[DFT-r2SCAN] ScFeAs2 [P3m1]: calculated density = 4.92 g/cm3, E_hull (compound itself excluded from the hull) = 308 meV atom⁻¹, E_coh = 4.15 eV per atom, total density of states (TDOS) at EF = 0.06 per eV per atom
[r2SCAN+rVV10] VTaSbTe₆ [P2, No. 3]: calculated density = 7.05 g/cm3, E_hull (compound itself excluded from the hull) = 91 meV atom⁻¹, E_coh = 3.73 eV per atom, total density of states (TDOS) at EF = 0.55 per eV per atom
[r2SCAN+rVV10] WVScO₇ [P2₁/c, No. 14]: calculated density = 5.21 g/cm3, E_hull (compound itself excluded from the hull) = 34 meV atom⁻¹, E_coh = 6.56 eV per atom
[DFT-r2SCAN] TaAs [I41md]: calculated density = 12.25 g/cm3, E_hull (compound itself excluded from the hull) = -54 meV atom⁻¹, E_coh = 6.05 eV per atom, total density of states (TDOS) at EF = 0.05 per eV per atom
[DFT-r2SCAN] CoPd17Ge3Si6 [Amm2]: calculated density = 9.62 g/cm3, E_coh = 4.79 eV per atom, total density of states (TDOS) at EF = 0.181 per eV per atom
[DFT-r2SCAN] Ba3BiSnO4 [P4/nmm], no spin: calculated density = 6.87 g/cm3, E_coh = 4.78 eV per atom, total density of states (TDOS) at EF = 0.147 per eV per atom
[DFT-r2SCAN] Ir₅SrGe₃ [P2₁/m, No. 11]: calculated density = 14.23 g/cm3, E_hull (compound itself excluded from the hull) = 48 meV atom⁻¹, E_coh = 5.88 eV per atom, total density of states (TDOS) at EF = 0.39 per eV per atom
[DFT-r2SCAN] Fe12BP5 [P-62m]: calculated density = 7.23 g/cm3, E_hull (compound itself excluded from the hull) = 22 meV atom⁻¹, E_coh = 4.68 eV per atom, total density of states (TDOS) at EF = 0.36 per eV per atom
[DFT-r2SCAN] Cs4AsS5 [C2/m]: calculated density = 3.45 g/cm3, E_hull (compound itself excluded from the hull) = 25 meV atom⁻¹, E_coh = 3.10 eV per atom
[r2SCAN+U] CrFe₂LuO₆ [P1, No. 1]: calculated density = 6.85 g/cm3, E_hull (compound itself excluded from the hull) = 37 meV atom⁻¹
[DFT-r2SCAN] ZnZrO3 [Pc]: calculated density = 5.86 g/cm3, E_hull (compound itself excluded from the hull) = 24 meV atom⁻¹, E_coh = 6.01 eV per atom
[DFT-r2SCAN] Ti2RuO [Cmcm]: calculated density = 7.14 g/cm3, E_hull (compound itself excluded from the hull) = 344 meV atom⁻¹, E_coh = 6.10 eV per atom, total density of states (TDOS) at EF = 0.77 per eV per atom
[r2SCAN+U] Cu₇LuO₁₂ [Im-3, No. 204]: calculated density = 7.16 g/cm3, E_hull (compound itself excluded from the hull) = 119 meV atom⁻¹
[DFT-r2SCAN] CuTe₂Cl [P2₁/c, No. 14]: calculated density = 5.12 g/cm3, E_hull (compound itself excluded from the hull) = -47 meV atom⁻¹, E_coh = 2.79 eV per atom
[DFT-r2SCAN] ScAuSi [F-43m]: calculated density = 7.68 g/cm3, E_hull (compound itself excluded from the hull) = 67 meV atom⁻¹, E_coh = 4.78 eV per atom
[DFT-r2SCAN] Nb₇O₁₇ [C2/c, No. 15]: calculated density = 5.29 g/cm3, E_hull (compound itself excluded from the hull) = 15 meV atom⁻¹, E_coh = 6.76 eV per atom, total density of states (TDOS) at EF = 0.17 per eV per atom